formula; case; functional; remark; result
amorphous GeSe2; one H2 molecule, at one cell's bottleneck, in a ring of 10 Ge and 10 Se atoms, centred 2.5 Å from the nearest atom of the undisturbed glass, closest contact H to Se 2.54 Å; transition-state theory on r2SCAN+rVV10; "not checked against measurements; a learned potential made the glass; uncertain by an order of magnitude or more; a real film may be far more permeable"; "log10 of the permeability in mol/(m s Pa) (that cell's, dilute gas, 25 °C) -17.0; log10 of the permeability in mol/(m s Pa) (that cell's, dilute gas, 200 °C) -15.4; log10 of the permeability in mol/(m s Pa) (that cell's, dilute gas, 400 °C) -14.6"
WO3 (amorphous); one Ar atom, at the bottleneck of one simulation cell, centered 2.92 Å from the nearest atom of the unperturbed glass, shortest guest–host contact Ar···O 2.99 Å; transition-state theory on r2SCAN+rVV10; "not checked against measurements; a learned potential made the glass; its cells are open ones, with large voids; may hold only below about 10^5 Pa; uncertain by an order of magnitude or more; a real film may be far more permeable"; log10 of the permeability in mol/(m s Pa) (that cell's, dilute gas, 25 °C) -12.3
amorphous GeSe; one H2O molecule; transition-state theory on r2SCAN+rVV10; "not checked against measurements; a learned potential made the glass; uncertain by an order of magnitude or more; a real film may be far more permeable; in some cells a lower path may be missing, or what the saddle joins is unconfirmed, or the barrier is only a lower bound for its path"; "log10 of the permeability in mol/(m s Pa) (dilute gas, 200 °C, median over 5 cells) -22.5; log10 of the permeability in mol/(m s Pa) (dilute gas, 400 °C, median over 5 cells) -20.4"
amorphous Sc2O3; one Ar atom, at one cell's bottleneck, in a ring of 4 Sc and 4 O atoms, centred 1.15 Å from the nearest atom of the undisturbed glass, closest contact Ar to O 2.44 Å; transition-state theory on r2SCAN+rVV10; "not checked against measurements; a learned potential made the glass; bonds of the glass change; a lower path may be missing; uncertain by an order of magnitude or more; a real film may be far more permeable"; "log10 of the permeability in mol/(m s Pa) (that cell's, dilute gas, 25 °C) -87.9; log10 of the permeability in mol/(m s Pa) (that cell's, dilute gas, 200 °C) -60.7; log10 of the permeability in mol/(m s Pa) (that cell's, dilute gas, 400 °C) -47.0"
amorphous Y2O3; one H2 molecule, at one cell's bottleneck, in a ring of 4 Y and 4 O atoms, centred 1.95 Å from the nearest atom of the undisturbed glass, closest contact H to O 1.77 Å; transition-state theory on r2SCAN+rVV10; "not checked against measurements; a learned potential made the glass; for the intact gas, which may also react with the glass; uncertain by an order of magnitude or more; a real film may be far more permeable"; "log10 of the permeability in mol/(m s Pa) (that cell's, dilute gas, 25 °C) -26.7; log10 of the permeability in mol/(m s Pa) (that cell's, dilute gas, 200 °C) -21.9; log10 of the permeability in mol/(m s Pa) (that cell's, dilute gas, 400 °C) -19.4"
As2Se3 (amorphous); one NH3 molecule; transition-state theory on rev-vdW-DF2 on r2SCAN+rVV10 geometries; "not checked against measurements; a learned potential made the glass; may hold only below about 10^4 Pa; uncertain by an order of magnitude or more; a real film may be far more permeable; in some cells one of the path's saddles is unconfirmed, so the barrier may be too low, or a lower path may be missing"; log10 of the permeability in mol/(m s Pa) (dilute gas, 25 °C, median over 5 cells) -20.4
ZrSiO4 (amorphous); one N2 molecule, at one cell's bottleneck, in a ring of 2 Zr, 3 Si and 5 O atoms, centred 1.85 Å from the nearest atom of the undisturbed glass, closest contact N to O 2.26 Å; transition-state theory on r2SCAN+rVV10; "not checked against measurements; a learned potential made the glass; uncertain by an order of magnitude or more; a real film may be far more permeable"; "log10 of the permeability in mol/(m s Pa) (that cell's, dilute gas, 25 °C) -63.0; log10 of the permeability in mol/(m s Pa) (that cell's, dilute gas, 200 °C) -45.5; log10 of the permeability in mol/(m s Pa) (that cell's, dilute gas, 400 °C) -36.6; log10 of the permeability in mol/(m s Pa) (that cell's, dilute gas, 900 °C) -27.6"
amorphous TiSi2O6; one Ne atom; transition-state theory on PBE0-D3(BJ) on r2SCAN+rVV10 geometries; "not checked against measurements; a learned potential made the glass; uncertain by an order of magnitude or more; a real film may be far more permeable"; "log10 of the permeability in mol/(m s Pa) (dilute gas, 25 °C, median over 5 cells) -22.4; log10 of the permeability in mol/(m s Pa) (dilute gas, 200 °C, median over 5 cells) -19.2; log10 of the permeability in mol/(m s Pa) (dilute gas, 400 °C, median over 5 cells) -17.6; log10 of the permeability in mol/(m s Pa) (dilute gas, 900 °C, median over 5 cells) -15.9"
GeS2 (amorphous); one CO molecule; transition-state theory on r2SCAN on r2SCAN+rVV10 geometries; "not checked against measurements; a learned potential made the glass; uncertain by an order of magnitude or more; a real film may be far more permeable; in some cells the barrier is only a lower bound for its path, or one of the path's saddles is unconfirmed, so the barrier may be too low"; "log10 of the permeability in mol/(m s Pa) (dilute gas, 25 °C, median over 5 cells) -27.6; log10 of the permeability in mol/(m s Pa) (dilute gas, 200 °C, median over 5 cells) -22.9; log10 of the permeability in mol/(m s Pa) (dilute gas, 400 °C, median over 5 cells) -20.4"
organosilicate glass (SiCOH) with CH3/Si = 1 (Si22C22O33H66 model); one Kr atom, at the bottleneck of one simulation cell, centered 1.68 Å from the nearest atom of the unperturbed glass, shortest guest–host contact Kr···H 2.78 Å; transition-state theory on r2SCAN+rVV10; "not checked against measurements; the glass is a bond-switching model; what the saddle joins is unconfirmed; the top is approximate, as no saddle converged; uncertain by an order of magnitude or more; a real film may be far more permeable"; "log10 of the permeability in mol/(m s Pa) (that cell's, dilute gas, 25 °C) -19.7; log10 of the permeability in mol/(m s Pa) (that cell's, dilute gas, 200 °C) -17.6; log10 of the permeability in mol/(m s Pa) (that cell's, dilute gas, 400 °C) -16.5"
HfO2 (amorphous); one triplet O2 molecule; transition-state theory on r2SCAN on r2SCAN+rVV10 geometries; "not checked against measurements; a learned potential made the glass; the search can miss sites where the gas takes an electron or reacts; for the intact gas, which may also react with the glass; may be too low, as a cell with no path isn't counted; uncertain by an order of magnitude or more; a real film may be far more permeable; in some cells the gas only turns or shifts at the saddle, or the gas is partly an ion, which semilocal DFT favours, or some of the gas's spin passes to the glass, or a lower path may be missing, or the top is approximate, as no saddle converged"; "log10 of the permeability in mol/(m s Pa) (dilute gas, 25 °C, median over 4 cells) -81.9; log10 of the permeability in mol/(m s Pa) (dilute gas, 200 °C, median over 4 cells) -57.5; log10 of the permeability in mol/(m s Pa) (dilute gas, 400 °C, median over 4 cells) -45.1"
Y2Si2O7 (amorphous); one H2 molecule, at one cell's bottleneck, in a ring of 3 Y, 2 Si and 5 O atoms, centred 1.8 Å from the nearest atom of the undisturbed glass, closest contact H to O 1.93 Å; transition-state theory on r2SCAN+rVV10; "not checked against measurements; a learned potential made the glass; bonds of the glass change; uncertain by an order of magnitude or more; a real film may be far more permeable"; "log10 of the permeability in mol/(m s Pa) (that cell's, dilute gas, 25 °C) -39.7; log10 of the permeability in mol/(m s Pa) (that cell's, dilute gas, 200 °C) -29.9; log10 of the permeability in mol/(m s Pa) (that cell's, dilute gas, 400 °C) -25.0; log10 of the permeability in mol/(m s Pa) (that cell's, dilute gas, 900 °C) -19.9"
borosilicate glass with four B to 15 Si (modelled as Si30B8O72); one He atom; transition-state theory on PBE0-D3(BJ) on r2SCAN+rVV10 geometries; "not checked against measurements; the glass is a bond-switching model; uncertain by an order of magnitude or more; a real film may be far more permeable"; "log10 of the permeability in mol/(m s Pa) (dilute gas, 25 °C, median over 5 cells) -16.7; log10 of the permeability in mol/(m s Pa) (dilute gas, 200 °C, median over 5 cells) -15.3; log10 of the permeability in mol/(m s Pa) (dilute gas, 400 °C, median over 5 cells) -14.6; log10 of the permeability in mol/(m s Pa) (dilute gas, 900 °C, median over 5 cells) -13.8"
HfAl2O5 (amorphous); one Kr atom, at one cell's bottleneck, in a ring of 4 Al, 1 Hf and 5 O atoms, centred 1 Å from the nearest atom of the undisturbed glass, closest contact Kr to O 2.55 Å; transition-state theory on r2SCAN+rVV10; "not checked against measurements; a learned potential made the glass; bonds of the glass change; one of the path's saddles is unconfirmed, so the barrier may be too low; a lower path may be missing; uncertain by an order of magnitude or more; a real film may be far more permeable"; "log10 of the permeability in mol/(m s Pa) (that cell's, dilute gas, 25 °C) -126.6; log10 of the permeability in mol/(m s Pa) (that cell's, dilute gas, 200 °C) -85.2; log10 of the permeability in mol/(m s Pa) (that cell's, dilute gas, 400 °C) -64.2"
Hf2Si2O5N2 (amorphous); one H2O molecule, at one cell's bottleneck, in a ring of 2 Hf, 4 Si, 1 N and 5 O atoms, centred 1.72 Å from the nearest atom of the undisturbed glass, closest contact H to O 1.38 Å; transition-state theory on r2SCAN+rVV10; "not checked against measurements; a learned potential made the glass; may hold only below about 10^-5 Pa; for the intact gas, which may also react with the glass; uncertain by an order of magnitude or more; a real film may be far more permeable"; log10 of the permeability in mol/(m s Pa) (that cell's, dilute gas, 25 °C) -33.1
Ta2O5 (amorphous); one Ne atom, at one cell's bottleneck, in a ring of 5 Ta and 5 O atoms, centred 1.5 Å from the nearest atom of the undisturbed glass, closest contact Ne to O 2.29 Å; transition-state theory on r2SCAN+rVV10; "not checked against measurements; a learned potential made the glass; the top is approximate, as no saddle converged; uncertain by an order of magnitude or more; a real film may be far more permeable"; "log10 of the permeability in mol/(m s Pa) (that cell's, dilute gas, 25 °C) -34.1; log10 of the permeability in mol/(m s Pa) (that cell's, dilute gas, 200 °C) -26.7; log10 of the permeability in mol/(m s Pa) (that cell's, dilute gas, 400 °C) -22.9"
MgSiO3 (amorphous); one Ar atom; transition-state theory on PBE0-D3(BJ) on r2SCAN+rVV10 geometries; "not checked against measurements; a learned potential made the glass; uncertain by an order of magnitude or more; a real film may be far more permeable; in some cells a lower path may be missing, or one of the path's saddles is unconfirmed, so the barrier may be too low"; "log10 of the permeability in mol/(m s Pa) (dilute gas, 25 °C, median over 5 cells) -71.9; log10 of the permeability in mol/(m s Pa) (dilute gas, 200 °C, median over 5 cells) -50.6; log10 of the permeability in mol/(m s Pa) (dilute gas, 400 °C, median over 5 cells) -39.8; log10 of the permeability in mol/(m s Pa) (dilute gas, 900 °C, median over 5 cells) -28.9"
MgAl2O4 (amorphous); one He atom, at one cell's bottleneck, in a ring of 3 Al, 1 Mg and 4 O atoms, centred 1.67 Å from the nearest atom of the undisturbed glass, closest contact He to Al 2.06 Å; transition-state theory on r2SCAN+rVV10; "not checked against measurements; a learned potential made the glass; uncertain by an order of magnitude or more; a real film may be far more permeable"; "log10 of the permeability in mol/(m s Pa) (that cell's, dilute gas, 25 °C) -37.8; log10 of the permeability in mol/(m s Pa) (that cell's, dilute gas, 200 °C) -28.7; log10 of the permeability in mol/(m s Pa) (that cell's, dilute gas, 400 °C) -24.0"
a-SiO_x with x = 1.5 (simulation cell: Si44O66); one triplet O2 molecule; transition-state theory on PBE0-D3(BJ) on r2SCAN+rVV10 geometries; "not checked against measurements; the glass is a bond-switching model; the search can miss sites where the gas takes an electron or reacts; uncertain by an order of magnitude or more; a real film may be far more permeable"; "log10 of the permeability in mol/(m s Pa) (dilute gas, 25 °C, median over 5 cells) -29.6; log10 of the permeability in mol/(m s Pa) (dilute gas, 200 °C, median over 5 cells) -24.3; log10 of the permeability in mol/(m s Pa) (dilute gas, 400 °C, median over 5 cells) -21.5; log10 of the permeability in mol/(m s Pa) (dilute gas, 900 °C, median over 5 cells) -18.6"